1. Sr₃GeO₅ [P4/ncc, no. 130]: r²SCAN formation energy -2.79 eV per atom
2. PbLa2Sb2Te2Se [P4/nmm], (001) surface, slab: large: BEEF-vdW, on RPBE's structures (remark: relaxed again to a volume 9% larger than its try's) energy of adsorption Ead of oxygen at the BEEF-vdW level 0.38 eV